DFT results

Calculations on an O atom (bonded to 2 In and 2 Zn; 3.19 Å from the defect) at an O vacancy (charge 0; the missing O was bonded to 2 In, 1 Ga and 1 Zn; nearest metals Ga at 1.5 Å, Zn at 1.8 Å, In at 2.0 Å, In at 2.5 Å and Zn at 3.3 Å) in amorphous InGaZnO4 (cooled at 3 K/ps) with LAK on r²SCAN geometries (remark: such values missed their lab check; a learned potential made the glass) yield a C_Q(¹⁷O) of -1.71 MHz.